First-principles data

amorphous SiO2 with 4.1 OH per nm², C atom (in a molecule with no bond to the surface; bonded to 3 H and O) of intact adsorbed SiMe3(OMe), coverage 0.69 per nm²
functional: r²SCAN ΔSCF on r²SCAN+rVV10 geometries
remark: not checked against measurements; one small patch, and a learned potential made the glass; the surface is metastable, as it has a lower form
core-level C 1s binding-energy shift (relative to C bonded to 3 H and O in gaseous SiMe3(OMe)): -0.39 eV
initial-state part of the C 1s shift (relative to C bonded to 3 H and O in gaseous SiMe3(OMe)): 0.53 eV
final-state (screening) part of the C 1s shift (relative to C bonded to 3 H and O in gaseous SiMe3(OMe)): -0.92 eV

0.5 ML O(3-fold hollow)/Mo(110)-(2×1), C atom (bonded to H, C and N; one of 2 alike) of intact adsorbed 1,3-dimethylimidazol-2-ylidene, coverage 0.89 per nm²
functional: PBEsol ΔSCF on r²SCAN+rVV10 geometries
remark: not checked against measurements
core-level C 1s binding-energy shift (relative to C bonded to H, C and N in gaseous IMe, after adding the adsorbate-free surface's work function): -0.01 eV

a-HfO$_{2}$ (6.7 OH/nm²), C atom (bonded to 2 O and C) of intact adsorbed tBuCOOH, coverage 0.84 per nm²
functional: PBEsol ΔSCF on r²SCAN+rVV10 geometries
remark: not checked against measurements; one small patch, and a learned potential made the glass; at best metastable, as a reacted form is lower; less sure, as electrons probably drifted into a level that the hole pulls down
core-level C 1s binding-energy shift (relative to C bonded to 2 O and C in gaseous tBuCOOH): -1.17 eV

Ir(111) surface with a 1/4 ML (2×2) oxygen overlayer in fcc hollow sites, C atom (in C4H10AlO; bonded to 3 H and Al) of reacted AlMe2(OiPr) (split into C4H10AlO (on Ir and O) and CH3 (on O)), coverage 0.98 per nm²
functional: r²SCAN ΔSCF on r²SCAN+rVV10 geometries
remark: not checked against measurements; other products may be lower
core-level C 1s binding-energy shift (relative to C bonded to 3 H and Al in gaseous AlMe2(OiPr), after adding the adsorbate-free surface's work function): -0.84 eV
initial-state part of the C 1s shift (relative to C bonded to 3 H and Al in gaseous AlMe2(OiPr), after adding the adsorbate-free surface's work function): 0.98 eV
final-state (screening) part of the C 1s shift (relative to C bonded to 3 H and Al in gaseous AlMe2(OiPr), after adding the adsorbate-free surface's work function): -1.82 eV